Calculated properties

Crystal & Symmetry & Case & Theory & Remark & Result \\
\hline
dissociative ionization of gas-phase MoO2Cl2(AsH3) by electron impact to give MoO2Cl(AsH3)⁺ + Cl + 2e⁻ & - & - & ωB97M-V//ωB97X-D3(BJ) & not checked against measurements & minimum energy thermochemically required for the reaction at 0 K 10.94 eV \\
one Ta atom on free-standing monolayer 1H-WSe2 with two Se vacancies, one in each face and as close as they can be & - & where it lands & r2SCAN+rVV10 & this method missed its lab check & normal distance to the central plane of the 2D layer 1.76 Å \\
5-layer stack of WSe2 in AbA BcB CbC BaB AcA stacking & - & stacking order: bottom → top, anions: uppercase & rev-vdW-DF2 & not checked against measurements & valence-band maximum (VBM) vs. vacuum above the slab -5.166 eV; conduction band edge with respect to the vacuum level above the slab -4.136 eV \\
wurtzite AlN & P6_3mc, No. 186 & Co_i center & r2SCAN & this charge state isn't settled & distance between Co and its nearest neighbor N in the +2 charge state 2.01 Å \\
fluorite CaF2 & - & Mo_Ca center & HSE06 & this charge state isn't settled & distance between Mo and its nearest neighbor F in the +1 charge state 2.09 Å; Mo dopant offset from the lattice site at q = +1 0.00 Å; distance between Mo and its nearest neighbor F in the 0 charge state 2.17 Å; Mo dopant offset from the lattice site at q = 0 0.00 Å; distance between Mo and its nearest neighbor F in the -1 charge state 2.08 Å; Mo dopant offset from the lattice site at q = -1 1.05 Å \\
initially bare a-HfO2 with 0.8 HBr adsorbed per nm² & - & 1.20 nm^2 surface supercell & r2SCAN+rVV10 & one patch of a glass that a learned potential made & Bader charge state (average net charge) of newly added H attached to 1 O 0.61 e; mean H-O bond distance for added H coordinated to 1 O 0.962 Å \\
InGaZnO4 with an amorphous structure & - & In atom (with a share of the trapped electrons; neighbours O at 2.18, 2.24 and 2.40 Å; nearest metal Ga at 2.77 Å; 2.56 Å from the defect) at an O vacancy holding one H (charge -1; as H on metal; the missing O was bonded to 1 In, 1 Ga and 1 Zn; nearest metals Ga at 1.8 Å, Zn at 2.1 Å, In at 2.6 Å, Zn at 2.7 Å and Zn at 3.3 Å) & HSE06 on r2SCAN geometries & such values missed their lab check, which had only other elements; a learned potential made the glass; it may ionize in a larger cell; metals trap two of the electrons, and in HSE06 such forms are almost never as stable as charge +1; includes a lasting rearrangement of the glass & ¹¹⁵In quadrupole coupling C_Q (eQV_zz/h) -371 MHz; quadrupolar asymmetry parameter η_Q 0.79 \\
bare TiN(100) & - & MoO2Cl2 adsorbed on a full inhibitor layer of hexafluoroacetylacetone (enol) (bound by Hhfac → C5HO2F6* + ½ H2; 2.8 per nm²), 1.78 nm² cell & r2SCAN+rVV10 & not checked against measurements; its electronic state is in doubt & energy change on adsorption of the intact molecule (negative if bound) -0.41 eV \\
bilayer MoSe2 (0° twist, sliding from AbA BcB to AbA CaC) & - & biaxial strain of +2%, stacking sequence read from the bottom up, capital letters denote anions & rev-vdW-DF2 & not checked against measurements; sensitive to the choice of valence shells & E_DW (shear wall, FK model) 0.891 eV/nm; line energy of a tensile domain wall in the Frenkel-Kontorova model 1.432 eV/nm; tensile domain wall thickness in the FK model 5.47 nm \\
AlH3Cl* + MoO2Cl* → MoHO2Cl* + AlH2Cl* on Mo(110) & - & - & harmonic transition-state theory on RPBE//rev-vdW-DF2 & a bond is so stretched that an adsorbate may be little more than its pieces; the barrier may be far too high, as the path may not begin at the reactant's lowest pose; the path may not begin at the reactant's pose; only an estimate, as no saddle converged & log10 of the forward rate constant in s⁻¹ at 200 °C, per site at unit coverages 2.4; log10 of the forward rate constant in s⁻¹ at 300 °C, per site at unit coverages 4.2; log10 of the forward rate constant in s⁻¹ at 400 °C, per site at unit coverages 5.5 \\
nitrogen incorporated in place of oxygen in an amorphous oxide of In, Ga and Zn in the atomic ratio 3:1:2 & - & charge -1, as a nitride ion, with N bonded to Zn at 1.91 Å, Zn at 1.99 Å, In at 2.17 Å, In at 2.22 Å & r2SCAN & a learned potential made the glass & highest harmonic wavenumber of the defect with the host atoms frozen 613 cm-1; Bader partial charge on that nitrogen -1.50 e \\
an isolated pair of neutral Co and Re atoms & - & lowest electronic state found, spin-unrestricted & scalar-relativistic r2SCAN & - & ⟨S**2⟩ at r = 0.3 Å 2.01; ⟨S**2⟩ at r = 0.35 Å 2.01; ⟨S**2⟩ at r = 0.4 Å 2.01; ⟨S**2⟩ at r = 0.45 Å 2.01; ⟨S**2⟩ at r = 0.5 Å 2.03; ⟨S**2⟩ at r = 0.6 Å 6.01 \\
ring-C6 adsorbed on Ru(0001) & - & ring-C6: a ring of bare carbon atoms & optB88-vdW//rev-vdW-DF2 & the same calculation in rev-vdW-DF2 missed its lab check & E_f (vs. CH4(g), H2(g)) 9.79 eV \\
(100) crystal face of the δ form of ZnCl2 & - & reaction Zn* + 2 Cl* + 2 CH3OH(g) → Zn vacancy + Zn(OCH3)2(g) + 2 HCl(g) at a top Zn atom (originally bonded to 4 Cl), 1.82 nm^2 surface supercell & ωB97M-V//r2SCAN+rVV10 & r2SCAN+rVV10 missed its lab check on which materials etch & total reaction energy per atom removed 4.70 eV \\
GaSb-I & - & Ta_i center & HSE06 & an unsure finite-size correction; a lower state may be missing; this method missed its lab check on levels & ZPL energy for hole capture by the +1 charge state 0.49 eV; lattice relaxation energy for hole capture by the +1 charge state 0.20 eV; average phonon energy for hole capture in charge state +1 18 meV; lower limit of the Huang-Rhys parameter for hole capture at q = +1 10.6; classical activation barrier to radiationless hole capture at a centre of charge +1 0.11 eV; photoluminescence peak energy for radiative recombination of a valence-band hole with the defect in charge state +1 0.29 eV \\
α-cristobalite SiO2(101) with 4.9 F per nm² & - & surface Si atom (bonded to 4 O; 2.4 Å below the surface's top heavy atom; one of 4 alike) & r2SCAN ΔSCF on r2SCAN+rVV10 geometries & its lab check passed, but had no case like this & Si 2p3/2 photoelectron peak position on a vacuum-referenced binding-energy scale calibrated with one experimental line 109.81 eV; Si 2p3/2 BE shift from the substrate signal 0.03 eV; initial-state contribution to the Si 2p3/2 core-level shift relative to the substrate peak 0.00 eV; Si 2p3/2 XPS shift due to final-state effects, measured from the substrate's own peak 0.03 eV \\
N(CH3)2/PtSi(011), Si-terminated (axes b < a < c) & - & cell cross-section 1.58 nm^2 & RPBE//rev-vdW-DF2 & not checked against measurements; the surface itself rearranges & E_f/adsorbate (mean) at 5.7 per nm², gas references CH4, NH3 and H2 2.30 eV \\
model native oxide of Mo: a-MoO3, 4.1 OH nm⁻² & - & reaction C3H9OSi* + H2 → C3H10OSi + H* at a full inhibitor layer of (dimethylamino)trimethylsilane (bound by SiMe3(NMe2) + H* → SiC3H9* + C2H7N; 2.7 per nm²), simulation cell cross-section 1.46 nm² & optB88-vdW//r2SCAN+rVV10 & r2SCAN+rVV10 missed its lab check on layers' densities and losses; one patch of a glass that a learned potential made & ΔE_rxn (separated reactants → adsorbed products) 0.82 eV; E(separated products) − E(separated reactants) 1.63 eV; energy of desorption of the volatile product 0.81 eV \\
a free-standing (100) film of 8 cation layers cut from rutile (P42/mnm) TiO2 & - & bare & r2SCAN+rVV10 & not checked against measurements & avg. cation Bader charge, cation layer no. 1 from surface, avg. of both faces 2.28 e; avg. cation Bader charge, cation layer no. 2 from surface, avg. of both faces 2.35 e; avg. cation Bader charge, cation layer no. 3 from surface, avg. of both faces 2.36 e; avg. cation Bader charge, cation layer no. 4 from surface, avg. of both faces 2.36 e \\
HfO2/Si(001) stack & - & O atom (bonded to 3 Hf at 2.04 to 2.12 Å; 2.7 Å from the defect's centre; 5.1 Å into the amorphous HfO2 from the interface) at an O vacancy (charge +2; 4.2 Å into the amorphous HfO2 from the interface) in a stack & r2SCAN ΔSCF on HSE06 geometries & atoms' shifts narrowly missed their lab check; one small model of the interface; includes a wider rearrangement of the stack; atoms move off their sites; the defect has rebonded away from its first site; not converged with the cell's size & O 1s CLS vs. mean BE inside defect-free a-HfO2 0.73 eV \\
NMe3 adsorbed on fluorinated α-Al2O3(0001), with 15.3 bridging F per nm² & - & adsorbed as the whole molecule, 0.73 per square nanometre & ωB97M-V//r2SCAN+rVV10 & not checked against measurements & energy of adsorption, negative when adsorption is favorable -0.49 eV \\
clean RuAl(110) & - & surface Ru atom (bonded to 6 Al and 4 Ru, and to C and O of the adsorbate; 0.1 Å above the adsorbate-free surface's top heavy atom) beside intact adsorbed EtCOOH, coverage 1.00 × 10¹⁴ cm⁻² & PBEsol ΔSCF on r2SCAN+rVV10 geometries & its lab check passed, but had no case like this & Ru 3d5/2 BE shift from the substrate signal 0.45 eV \\
gaseous RuO2H2⁺ & - & doublet, rearranged, cation of: dihydridodioxoruthenium & ωB97X-D3(BJ) & - & ZPVE 0.584 eV; lowest vibrational frequency in the harmonic approximation 145 cm-1; harmonic wavenumber of the highest-frequency mode 3243 cm-1 \\
the gas-phase ion-pair formation e⁻ + GaMe(NCO) → GaMe⁺ + NCO⁻ + e⁻ & - & - & PBE0-D3(BJ)//ωB97X-D3(BJ) & not checked against measurements & minimum energy thermochemically required for the reaction at 0 K 7.26 eV \\